Simulation summary

| crystal | symmetry | case | measured | functional | remark | computed E$_{gap}$ [eV] |
|---|---|---|---|---|---|---|
| MoSeTe | P$\bar{6}$m2 | (0001) in-plane biaxial strain of +3.6% | - | HSE06@PBE | doubtful: the step to a band edge, which was taken from another method's bands, may not hold here | 0.6 |
| Hf$_{2}$SnSiO$_{8}$ | P$\bar{1}$ | - | - | WC | - | 3.0 |
| Li2PbNSb | P4/mmm | - | - | PBE+D3(BJ) | - | 0.0 |
| Ge$_{2}$Zn$_{2}$SeTe$_{3}$ | P4/mmm | - | - | PBEsol | - | 0.0 |
| Ta$_{5}$VN$_{3}$ | Cm | - | - | SCAN | - | 0.0 |
| orthorhombic BaBr2 | Pnma | - | - | PBE | - | 4.2 |
| SiGe | P6$_{3}$/mmc | fixed SiSn cell | Si0.5Ge0.5 (alloy, amorphous): optical gap 1.43 eV (film, hydrogenated a-Si,Ge:H, about 50 at.% Ge, magnetron sputtered, Tauc plot) | optB86b-vdW | - | 0.0 |
| Ag$_{5}$CuSn$_{2}$ | Pm | ε_[001] = -2.4%, uniaxial | - | PBE | - | 0.0 |